First-principles data

[DFT-r2SCAN] amorphous oxide of Ga and Zn in the atomic ratio 1:2, Zn atom (bonded to 4 O at 1.92 to 2.06 Å), defect-free, quenched sample 2 (remark: such values missed their lab check; a learned potential made the glass; the sign means little, as η is near 1): ⁶⁷Zn NQCC (C_Q) = 22.1 MHz, quadrupolar asymmetry = 0.96
[DFT-HSE06] diamond-cubic Ge [Fd-3m, No. 227], N(Ge) center, net spin 1 μB at charge 0 and 0 μB at charge -1, in a metastable form at charge 0 (remark: from an extrapolated curve; such barriers missed their lab check, and real ones can be far lower): hole capture barrier E_b (classical, CCD, initial charge state q = -1) = 0.00 eV, Marcus hole-capture barrier, q = -1 = 0.00 eV
[ωB97M-V/SMD//B3LYP-D4] the aqueous cleavage of the Si-H bond of Si(GeH3)2(OH)-H (a cluster model of SiGe) by water, 3 further explicit waters, in pure water, associative path (remark: this method missed its lab check; the change with temperature is unreliable): effective activation Gibbs energy at 80 °C (maximum rise above the lowest preceding minimum, reactants included) = 112.2 kJ/mol, lg(k/s⁻¹) per bond from Eyring theory in pure H2O at 80 °C = -3.7, effective activation Gibbs energy at 160 °C (maximum rise above the lowest preceding minimum, reactants included) = 125.6 kJ/mol, lg(k/s⁻¹) per bond from Eyring theory in pure H2O at 160 °C = -2.2
[ωB97X-D3(BJ)] gaseous RuCl(CO)⁻, triplet, anion of: carbonylchlororuthenium: charge on the Ru atom from Hirshfeld population analysis (HPA) = -0.01 e, charge on the Cl atom from Hirshfeld population analysis (HPA) = -0.54 e, Hirshfeld charge on the CO ligand = -0.46 e, Hirshfeld spin population on the Ru atom = 1.99, Hirshfeld spin population on the Cl atom = 0.03, carbonyl ligand Hirshfeld spin population = -0.01
[rev-vdW-DF2] CHCC adsorbate on Si-terminated CoSi2(111) bearing 8.1 O atoms nm⁻², 1.12 nm² cell (remark: the surface itself rearranges; the layer rearranges into a lower form than its reference; an adsorbed state may be short-lived; the layer has a lower arrangement that the search missed; the search may have missed a lower arrangement of the layer; may include a further rebuilding of the surface): shortest C–Si bond length between adsorbate and surface = 1.85 Å, shortest C–Co bond length between adsorbate and surface = 2.03 Å, maximum C–C bond distance in the adsorbate = 1.35 Å, intramolecular C–H bond length of the adsorbed species = 1.09 Å
[PBEsol on r2SCAN+rVV10 geometries] rutile-based superlattice of TiO2 and GeO2 layered parallel to the (001) plane, 1 and 1 cation planes in turn, stress-free, space group Cmmm, the ideal rutile cell's axes a ≤ b (remark: this method missed its lab check): optical relative permittivity parallel to a = 5.53, ion-clamped dielectric constant along b = 5.53, c-axis electronic dielectric constant = 6.76
[rev-vdW-DF2] surface dissociation step OSiO* + * → SiO* + O* on Al/Sc-terminated Al3Sc(111) (remark: not checked against measurements): ΔE_rxn (species adsorbed separately) = -0.21 eV
[DFT-r2SCAN] GaInO4Zn [P2/m, No. 10], Sn(In)–N(O), with its cations ordered, in its lowest form at each charge (remark: not checked against measurements): lowest eigenvalue of the elastic dipole tensor in charge state 0 (positive for lattice expansion) = -1.4 eV, intermediate eigenvalue of the elastic dipole tensor in charge state 0 (positive for lattice expansion) = -1.3 eV, elastic dipole tensor, max. principal value (q = 0, > 0 for expansion) = 1.2 eV
[transition-state theory on r2SCAN+rVV10 (no better than guessing on published processes)] bare Mo(110) versus amorphous SiO2 with 4.1 Si-CH3 per nm², initial uptake of MoCl5 after the inhibitor (dimethylamino)trimethylsilane (100 Pa; a layer with a one-molecule gap in each cell wherever it stays), precursor at 10 Pa (remark: this method missed its lab check on sticking probabilities; first steps on ideal surfaces, not a film's selectivity; one patch of a glass that a learned potential made; the limits are for a further step that takes 1 s or no time; the slab may have a lower form; this approach missed its lab check on selectivity; uptake on Mo(110) may be too high): lower limit of log10 of the uptake rate on Mo(110) over that on methylated SiO2 (250 °C) = 18.3, lower limit of log10 of the uptake rate on Mo(110) over that on methylated SiO2 (400 °C) = 15.4, lower limit of log10 of the uptake rate on Mo(110) over that on methylated SiO2 (550 °C) = 13.5, upper limit of log10 of the uptake rate on Mo(110) over that on methylated SiO2 (250 °C) = 21.9, upper limit of log10 of the uptake rate on Mo(110) over that on methylated SiO2 (400 °C) = 18.2, upper limit of log10 of the uptake rate on Mo(110) over that on methylated SiO2 (550 °C) = 15.8
[LAK on r2SCAN geometries] Ga2O3 in the amorphous phase, H atom (neighbours Ga at 1.61 Å (which has 4 O), Ga at 1.76 Å (3 O); nearest O at 2.55 and 2.56 Å) at an O vacancy holding one H (charge 0; as H on metal; the missing O was bonded to 3 Ga; nearest metals Ga at 1.7 Å, Ga at 1.8 Å, Ga at 2.1 Å, Ga at 3.4 Å and Ga at 3.4 Å) (remark: a learned potential made the glass; this form is never the stable one in HSE06): s-projected atomic spin population (PAW sphere) = 0.029 electrons
[DFT-PBEsol] rutile-type TiO2 with 1 substitutional Mg on the Ti sublattice and 1 vacancy on the O sublattice per 8-formula-unit cell, lowest arrangement found, (110) film at +2% biaxial strain, space group P1, the ideal rutile cell's axes a ≤ b, single domain at 0 K and fixed strain (remark: the same calculation in r2SCAN+rVV10 missed its lab check; for one orientation of the dopants; the cell is polar, so this may be a frozen ferroelectric's response; undoped rutile TiO2 comes out much too soft): effective dielectric constant perpendicular to the film plane over a ±1 MV/cm field range = 49.9, polarisation response to a 1 MV/cm field normal to the film, in the less polarisable sense = 4.25 μC/cm2, electrostatic energy density stored at 1 MV/cm in the dielectrically stiffer direction along the film normal = 2.10 J/cm³
[ωB97M-V/SMD//B3LYP-D4 with no outer waters] the aqueous equilibrium [Sb(OH)4]⁻ + HF ⇌ [SbF(OH)3]⁻ + H2O (remark: not checked against measurements, and ωB97M-V/SMD's mean absolute error on binding constants is 8.1 log units): log10(K_eq) at T = 25 °C = 12.1, standard Gibbs free energy of reaction at 25 °C = -68.9 kJ/mol
[rev-vdW-DF2//r2SCAN+rVV10] a-Al2O3 (7.2 OH/nm²), reaction O-H* + BCl3 → O-BCl2* + HCl, 1.11 nm² cell (remark: not checked against measurements; one patch of a glass that a learned potential made; other bonds change too; the slab has a lower form): energy of the adsorbed products relative to the separated reactants = -1.50 eV, reaction energy between isolated reactants and isolated products = -1.03 eV, E_des of the gaseous product = 0.47 eV
[PBEsol on r2SCAN geometries] Al2Cu [I4/mcm, No. 140], Ni(Cu) center (remark: not checked against measurements): heat of solution of nickel (references: bulk Ni and bulk Cu) = -0.91 eV
[RPBE] Ag_6 cluster adsorbed on Ru(0001), unreacted with the surface (remark: the same calculation in r2SCAN+rVV10 missed its lab check): energy of the heaped or upright form less the flat-lying form = 0.53 eV
[ωB97M-V/SMD//B3LYP-D4] third intermediate in the aqueous cleavage of the Si-O bond of SiF3-OSi(OH)F2 (a cluster model of SiO2) by OH⁻, 3 further explicit waters, etchant at 1 mol/L, associative path; at this point: adduct: Wiberg bond index (WBI) for the Si-O bond to the departing group = 0.53, IAO charge on the central Si atom = 1.95 e, IAO partial charge of the leaving oxygen atom = -1.04 e